compound, symmetry, case, method, remark, result
TaPtCu4, "F-43m, cubic", "copper-site nickel, 1/16 substitution", DFT-PBEsol, -, DOS within ~0.4 eV of EF 0.469 states/eV per atom
IGZO, "R3m, rhombohedral", "indium-site strontium, 1/4 substitution", BEEF-vdW, -, net spin magnetization integrated over the cell 0.999 Bohr magnetons; largest atomic spin magnetic moment 0.075 Bohr magnetons
Pd7In, Fm-3m, "Pb substituting for In, 1 in 4", r²SCAN-L, -, DOS within ~0.4 eV of EF 1.185 states/eV per atom
ordered MoS0.5Se1.5, "Pmm2, orthorhombic", -, r²SCAN+rVV10, -, lattice constant a 3.271 Å; b lattice parameter 12.96 Å; c 5.664 Å
Cu7In6, R-3m, "(10-11) surface, 8.9 Å film", DFT-PBEsol, -, DOS within ~0.2 eV of EF 0.313 states/eV per atom
GaAl3As3Sb, Amm2, "Be substituting for Al (next to 2 As and 2 Sb), 1 in 12", BEEF-vdW, doubtful: it includes the strain energy of another functional's geometry, substitution energy E_sub 0.82 eV
Eu3Bi2S4F4, "I4/mmm, tetragonal", "2D slab, 2 layers thick", r²SCAN+D3(BJ), -, WF 3.14 eV
FeCo3Pt(010) surface, "P21/m, monoclinic", 7.2 Å thin film, DFT-PBEsol, -, surface energy 2.61 J/m²
alpha-Y2NCl3, -, "neutral vacant nitrogen site, 24 atoms per supercell, pure elements as reference", DFT-r2SCAN, -, E_form 4.99 eV
Ti6Pb2O, P-3m1, "(10-10) surface, 15.4 Å film", vdW-DF2, doubtful: it includes the strain energy of another functional's geometry, surface energy 0.87 J/m²
LaRhNiP2(100) surface, "P4/nmm, tetragonal", 12.2 Å thin film, HISS, doubtful: it includes the strain energy of another functional's geometry, surface energy 1.03 J/m²
HfTiAsP, P-3m1, "Ge substituting for As, 1 in 8", r²SCAN+rVV10, -, DOS within ~0.4 eV of EF 0.345 states/eV per atom